First-principles data

1. polar orthorhombic (Pca21) Hf0.75Zr0.25O2 with Al on 12.5% of the cation sites and compensating vacancies on 3.12% of the O sites, stress-free, one quasi-random Hf21Zr7Al4O62 cell, single domain, axis 1 the long one and 3 along the polarization as counted from fluorite: DFT (LDA) (remark: not checked against measurements; uncertain, as one strain is very soft) piezoelectric strain constant d33 -5.3 pm/V, piezoelectric strain constant d31 -4.0 pm/V, piezoelectric strain constant d32 -2.0 pm/V, piezoelectric strain constant d15 -2.3 pm/V, piezoelectric strain constant d24 7.8 pm/V
2. wurtzite GaN with Ca on 16.7% of the cation sites and Nb on 8.33% of the cation sites, stress-free, one quasi-random Ga36Ca8Nb4N48 cell, single domain: DFT (LDA) (remark: the same calculation in r2SCAN+rVV10 missed its lab check) piezoelectric strain constant d33 7.7 pm/V, piezoelectric strain constant d31 -3.4 pm/V, piezoelectric strain constant d15 -5.1 pm/V, effective piezoelectric coefficient d33,f of a clamped film along c 4.75 pm/V
3. polar orthorhombic (Pca21) ZrO2 with S on 3.12% of the anion sites, σ = 0, Zr32O62S2 simulation cell, monodomain, direction 1 = longest axis, direction 3 = +P defined from the fluorite structure: DFT-PBEsol (remark: not checked against measurements) piezoelectric strain constant d33 -3.2 pm/V, piezoelectric strain constant d31 -1.3 pm/V, piezoelectric strain constant d32 -3.5 pm/V, piezoelectric strain constant d15 -2.7 pm/V, piezoelectric strain constant d24 10.7 pm/V, effective piezoelectric coefficient d33,f of a clamped film along c -4.92 pm/V
4. wurtzite AlN with Sb on 16.7% of the cation sites, stress-free, one quasi-random Al40Sb8N48 cell, single domain: hybrid DFT (HSE06) (remark: the same calculation in r2SCAN+rVV10 missed its lab check) piezoelectric strain constant d33 3.7 pm/V, piezoelectric strain constant d31 -1.0 pm/V, piezoelectric strain constant d15 -1.3 pm/V, effective piezoelectric coefficient d33,f of a clamped film along c 3.11 pm/V
5. aluminum-doped wurtzite ZnO (8.33% of the cation sites) with 4.17% compensating cation vacancies, stress-free, Zn42Al4O48 SQS supercell, one configuration, monodomain: r²SCAN+rVV10 (remark: this method missed its lab check) piezoelectric strain constant d33 13.3 pm/V, piezoelectric strain constant d31 -6.4 pm/V, piezoelectric strain constant d15 -13.6 pm/V, effective piezoelectric coefficient d33,f of a clamped film along c 6.66 pm/V
6. wurtzite GaN alloyed with Li and Nb at 4.17% and 4.17% of the cation sites, respectively, stress-free, Ga44Li2Nb2N48 SQS supercell, one configuration, monodomain: r²SCAN+rVV10 (remark: this method missed its lab check) piezoelectric strain constant d33 3.3 pm/V, piezoelectric strain constant d31 -1.6 pm/V, piezoelectric strain constant d15 -3.1 pm/V, effective piezoelectric coefficient d33,f of a clamped film along c 2.44 pm/V
7. polar orthorhombic (Pca21) HfO2 with Ca on 6.25% of the cation sites and compensating vacancies on 3.12% of the O sites, zero external stress, one Hf30Ca2O62 SQS supercell, one domain, index 1 for the long axis and 3 for the polar axis, pointing along P relative to fluorite: DFT-PBEsol (remark: not checked against measurements) piezoelectric strain constant d33 -1.6 pm/V, piezoelectric strain constant d31 -1.6 pm/V, piezoelectric strain constant d32 -2.6 pm/V, piezoelectric strain constant d15 -2.3 pm/V, piezoelectric strain constant d24 6.8 pm/V, effective piezoelectric coefficient d33,f of a clamped film along c -3.00 pm/V
8. polar orthorhombic (Pca21) ZrO2 with Pb on 3.12% of the cation sites and compensating vacancies on 1.56% of the O sites, stress-free, one quasi-random Zr31PbO63 cell, single domain, axis 1 the long one and 3 along the polarization as counted from fluorite: r²SCAN+rVV10 (remark: not checked against measurements) piezoelectric strain constant d33 -2.3 pm/V, piezoelectric strain constant d31 -2.5 pm/V, piezoelectric strain constant d32 -4.0 pm/V, piezoelectric strain constant d15 -3.0 pm/V, piezoelectric strain constant d24 8.4 pm/V, effective piezoelectric coefficient d33,f of a clamped film along c -4.37 pm/V